Calculated properties

| Compound | Space group | System | Method | Remark | Result |
|---|---|---|---|---|---|
| product complex of the vapor-phase ligand redistribution IrCl(CO)3 + BH3 → IrH(CO)3 + BH2Cl | - | total electron spin 0 | PW6B95-D3(BJ)//ωB97X-D3(BJ) | not checked against measurements | ΔH(298 K) relative to separated reactants -97.7 kJ mol⁻¹ |
| the aqueous conversion of [Ce(H2PO4)(H2O)8]³⁺ (tricapped trigonal prismatic, singlet, ligand bound by 1 phosphoryl O, protonated at phosphoryl O ×2) to [Ce(H3PO4)(OH)(H2O)6]³⁺ (square antiprismatic, singlet, ligand bound by 1 phosphoryl O, protonated at phosphoryl O ×3) | - | balanced by liquid water; ligand, in any protonation state: phosphate | PBE0-D3(BJ)/SMD//B3LYP-D4 with no outer waters | not checked against measurements | change in standard Gibbs free energy at 25 °C -9.6 kJ mol⁻¹ |
| β-Si3N4 | P63/m | C on Si's site, charge -2, C relaxed off the site, no free-carrier scattering, 1e20 defects/cm³, 300 K, relaxation-time approximation | r²SCAN + T-matrix and Boltzmann transport | this method missed its lab check on dopants that give free carriers; the defect's scattering is probably a little low; this method makes the pure crystal's conductivity far too high | phonon frequency at 50% thermal conductivity accumulation 3.4 THz; phonon MFP at 50% thermal conductivity accumulation 420 nm |
| aqueous-phase Si–N bond cleavage by H2O, aided by ethylenediamine, in the SiN_x model cluster SiF3-NHSiH3 | - | with 3 extra explicit water molecules and 1 M etchant, via an associative route | PBE0-D3(BJ)/SMD//B3LYP-D4 | this method missed its lab check; no saddle was found, so a constrained structure stands in for it; in ωB97M-V/SMD it lies below a neighboring minimum, so is no barrier from that side | Gibbs free energy change at 25 °C from the separated reactants to transition state 1 (Si-O bond-forming step) 21.6 kJ mol⁻¹ |